Simulation summary

| crystal | symmetry | functional | result |
|---|---|---|---|
| ErIr2Si2 | I4/mmm | DFT (r2SCAN) | interband ε2 at 0.5 eV 20; interband ε2 at 0.75 eV 22; interband ε2 at 1 eV 22; interband ε2 at 1.25 eV 26; interband ε2 at 1.5 eV 18; interband ε2 at 2 eV 15 |
| CaZrNi2As2 | P63/mmc | DFT (r2SCAN) | shear modulus 53.6 GPa; tensile modulus 138 GPa; Poisson's ratio 0.29; crystal density 6.29 g/cc; incompressibility K 104 GPa; elastic anisotropy (universal index) 0.28 |